DFT results

- inverse spinel CuFe2O4 (Imma): HSE06 hybrid DFT calculated VBM–CBM gap 2.31 eV
- RbTl₃PbS₃ (P2₁/m): HSE06 hybrid DFT calculated VBM–CBM gap 1.22 eV
- Rb3TmS3 (C2/m): HSE06 hybrid DFT (remark: 4f levels left out) calculated VBM–CBM gap 3.48 eV
- NaSb₂ (C2/m): HSE06 hybrid DFT calculated VBM–CBM gap 0.30 eV
- CeNi2GeP (I4mm): r2SCAN meta-GGA calculated VBM–CBM gap 0.00 eV
- Sc₂ZnGe (Fm3̄m): r2SCAN meta-GGA calculated VBM–CBM gap 0.00 eV
- YAgS2 (I41md): HSE06 hybrid DFT calculated VBM–CBM gap 1.89 eV
- Ba₄BeHgAs₄ (C2/m): HSE06 hybrid DFT calculated VBM–CBM gap 0.89 eV